SnMg$_{4}$SeTe$_{4}$ [R3m]
functional: PET-OMAD-S (machine-learned potential)
elastic constant C44: 35.87 GPa

Nb$_{2}$Cs$_{2}$I$_{3}$Br$_{3}$ [Amm2], -1% biaxial strain in the (001) plane
functional: SevenNet-l3i5 (machine-learned potential)
remark: without LO-TO splitting
top optical phonon: 297 cm-1

CrTiN$_{2}$ [P2/m]
functional: GGA-PBEsol
net moment: 0.54 μB/atom

Ga$_{2}$InAs$_{3}$ [P6$_{3}$mc]
functional: GFN1-xTB (tight binding)
elastic constant C44: 18.65 GPa
Poisson's ratio (Hill average): 0.318
Vickers hardness (empirical estimate): 3.731 GPa
longitudinal speed of sound in a polycrystal: 4.135 km/s
transverse speed of sound in a polycrystal: 2.137 km/s
elastic Debye temperature: 245.2 K